Calculated properties

DFT (LDA) gives Li2PoCl6 [P-31m] an absorption length at 30.4 nm (TDDFT) of 178.2 nm, an absorption length at 58.4 nm (TDDFT) of 13.1 nm, a R(30.4 nm) from TDDFT of 0.22 %, a R(58.4 nm) from TDDFT of 8.4 % and an α⁻¹(30.4 nm)/α⁻¹(58.4 nm) of 13.6.

DFT (r2SCAN) gives La3MnAlS7 [P6_3, #173] an absorption length at 30.4 nm (TDDFT) of 67.7 nm, an absorption length at 58.4 nm (TDDFT) of 12.3 nm, a R(30.4 nm) from TDDFT of 0.62 %, a R(58.4 nm) from TDDFT of 6.0 % and an α⁻¹(30.4 nm)/α⁻¹(58.4 nm) of 5.5.

DFT (LDA) predicts that Cs2GeCl6 [Fm-3m, #225] has an absorption length at 30.4 nm (TDDFT) of 150.2 nm, an absorption length at 58.4 nm (TDDFT) of 10.5 nm, a R(30.4 nm) from TDDFT of 0.38 %, a R(58.4 nm) from TDDFT of 12.6 % and an α⁻¹(30.4 nm)/α⁻¹(58.4 nm) of 14.4.

DFT (LDA) gives RbLi2P [Pmmn] an absorption length at 30.4 nm (TDDFT) of 84.5 nm, an absorption length at 58.4 nm (TDDFT) of 20.0 nm, a R(30.4 nm) from TDDFT of 0.20 %, a R(58.4 nm) from TDDFT of 1.8 % and an α⁻¹(30.4 nm)/α⁻¹(58.4 nm) of 4.2.

DFT (LDA) gives UN2 [Fm-3m] an absorption length at 30.4 nm (TDDFT) of 13.2 nm, an absorption length at 58.4 nm (TDDFT) of 6.3 nm, a R(30.4 nm) from TDDFT of 4.01 % and a R(58.4 nm) from TDDFT of 14.3 %.

DFT (LDA) gives chalcopyrite BeCN2 an absorption length at 30.4 nm (TDDFT) of 21.6 nm, an absorption length at 58.4 nm (TDDFT) of 4.7 nm, a R(30.4 nm) from TDDFT of 2.76 % and a R(58.4 nm) from TDDFT of 31.3 %.

DFT (LDA) gives Be2HfN2 [P6_3/mmc, #194] an absorption length at 30.4 nm (TDDFT) of 11.9 nm, an absorption length at 58.4 nm (TDDFT) of 7.7 nm, a R(30.4 nm) from TDDFT of 2.18 % and a R(58.4 nm) from TDDFT of 25.9 %.

DFT (r2SCAN) predicts that ThBe13 [Fm-3c, #226] has an absorption length at 30.4 nm (TDDFT) of 102.5 nm, an absorption length at 58.4 nm (TDDFT) of 19.5 nm, a R(30.4 nm) from TDDFT of 0.50 % and a R(58.4 nm) from TDDFT of 9.2 %.

DFT (LDA) predicts that CN [Pnnm, #58] has an absorption length at 30.4 nm (TDDFT) of 12.7 nm, an absorption length at 58.4 nm (TDDFT) of 4.1 nm, a R(30.4 nm) from TDDFT of 4.75 % and a R(58.4 nm) from TDDFT of 34.0 %.

DFT (LDA) gives HfTa4C5 [I4/mmm, #139] an absorption length at 30.4 nm (TDDFT) of 6.4 nm, an absorption length at 58.4 nm (TDDFT) of 7.3 nm, a R(30.4 nm) from TDDFT of 3.49 % and a R(58.4 nm) from TDDFT of 29.2 %.

DFT (LDA) predicts that wurtzite MgS [P63mc] has an absorption length at 30.4 nm (TDDFT) of 540.2 nm, an absorption length at 58.4 nm (TDDFT) of 30.9 nm, a R(30.4 nm) from TDDFT of 0.07 %, a R(58.4 nm) from TDDFT of 3.1 % and an α⁻¹(30.4 nm)/α⁻¹(58.4 nm) of 17.5.

DFT (LDA) gives PtB [P4/nmm] an absorption length at 30.4 nm (TDDFT) of 12.1 nm, an absorption length at 58.4 nm (TDDFT) of 6.1 nm, a R(30.4 nm) from TDDFT of 2.06 % and a R(58.4 nm) from TDDFT of 19.6 %.

DFT (r2SCAN) gives CeCr2B6 [Immm, #71] an absorption length at 30.4 nm (TDDFT) of 35.0 nm, an absorption length at 58.4 nm (TDDFT) of 7.7 nm, a R(30.4 nm) from TDDFT of 1.31 % and a R(58.4 nm) from TDDFT of 20.5 %.

DFT (LDA) predicts that OsB2 [P6_3/mmc, #194] has an absorption length at 30.4 nm (TDDFT) of 25.4 nm, an absorption length at 58.4 nm (TDDFT) of 5.5 nm, a R(30.4 nm) from TDDFT of 1.59 % and a R(58.4 nm) from TDDFT of 41.2 %.

DFT (LDA) gives Cr2TcAlSi5 [I4mm, #107] an absorption length at 30.4 nm (TDDFT) of 51.1 nm, an absorption length at 58.4 nm (TDDFT) of 16.1 nm, a R(30.4 nm) from TDDFT of 0.20 % and a R(58.4 nm) from TDDFT of 37.0 %.

DFT (r2SCAN) gives Mo2Os7C [P-6m2, #187] an absorption length at 30.4 nm (TDDFT) of 15.1 nm, an absorption length at 58.4 nm (TDDFT) of 3.8 nm, a R(30.4 nm) from TDDFT of 1.39 % and a R(58.4 nm) from TDDFT of 41.6 %.

DFT (LDA) gives MoRuP2 [P6_3/mmc, #194] an absorption length at 30.4 nm (TDDFT) of 15.3 nm, an absorption length at 58.4 nm (TDDFT) of 7.6 nm, a R(30.4 nm) from TDDFT of 0.81 % and a R(58.4 nm) from TDDFT of 35.5 %.

DFT (LDA) predicts that TcOsB2 [P-6m2, #187] has an absorption length at 30.4 nm (TDDFT) of 18.1 nm, an absorption length at 58.4 nm (TDDFT) of 4.7 nm, a R(30.4 nm) from TDDFT of 1.19 % and a R(58.4 nm) from TDDFT of 39.6 %.

DFT (LDA) predicts that CsHS [P4mm, #99] has an absorption length at 30.4 nm (TDDFT) of 130.7 nm, an absorption length at 58.4 nm (TDDFT) of 13.6 nm, a R(30.4 nm) from TDDFT of 0.30 %, a R(58.4 nm) from TDDFT of 8.6 % and an α⁻¹(30.4 nm)/α⁻¹(58.4 nm) of 9.6.

DFT (LDA) predicts that LiAtCl6 [R-3, #148] has an absorption length at 30.4 nm (TDDFT) of 85.4 nm, an absorption length at 58.4 nm (TDDFT) of 11.5 nm, a R(30.4 nm) from TDDFT of 0.38 %, a R(58.4 nm) from TDDFT of 8.7 % and an α⁻¹(30.4 nm)/α⁻¹(58.4 nm) of 7.4.

DFT (LDA) predicts that LiBaP [P6_3/mmc, #194] has an absorption length at 30.4 nm (TDDFT) of 93.8 nm, an absorption length at 58.4 nm (TDDFT) of 10.7 nm, a R(30.4 nm) from TDDFT of 0.29 %, a R(58.4 nm) from TDDFT of 7.3 % and an α⁻¹(30.4 nm)/α⁻¹(58.4 nm) of 8.8.

DFT (LDA) predicts that UWB4 [Cmmm] has an absorption length at 30.4 nm (TDDFT) of 17.9 nm, an absorption length at 58.4 nm (TDDFT) of 7.7 nm, a R(30.4 nm) from TDDFT of 1.53 % and a R(58.4 nm) from TDDFT of 22.2 %.

DFT (LDA) predicts that ReOsB4 [P-6m2, #187] has an absorption length at 30.4 nm (TDDFT) of 32.3 nm, an absorption length at 58.4 nm (TDDFT) of 5.5 nm, a R(30.4 nm) from TDDFT of 1.19 % and a R(58.4 nm) from TDDFT of 42.9 %.

DFT (r2SCAN) gives CsAlO2 [Fd-3m, #227] an absorption length at 30.4 nm (TDDFT) of 29.7 nm, an absorption length at 58.4 nm (TDDFT) of 9.3 nm, a R(30.4 nm) from TDDFT of 0.66 % and a R(58.4 nm) from TDDFT of 17.1 %.